DFT results

When N on O's site near the interface of amorphous Al2O3 on amorphous InGaZn4O7 (5.2 Å into the amorphous Al2O3 from interface 1, at a site bonded to 3 Al) is calculated with hybrid DFT (HSE06) (remark: one site in one model; a metastable level; this method missed its lab check), the thermodynamic charge-state transition energy (0/-1) measured from the valence band top of amorphous Al2O3 is 2.18 eV and the thermodynamic transition level (0/-1), energy below the conduction band minimum of amorphous Al2O3 is 3.25 eV.